DFT results

crystal & case & functional & remark & defect formation energy at the electrode Fermi level, referenced to H$_{2}$ and O$_{2}$ molecules [eV] \\
\hline
H_O in the TiN(001)/a-HfO$_{2}$/TiN(001) stack & 1.8 Å from the terminating plane of the electrode at interface 1, local bonding 2 Hf + 1 Ti, density per area 8.6×10¹³ cm⁻² & r2SCAN & one site in one model; not checked against measurements & 5.14 \\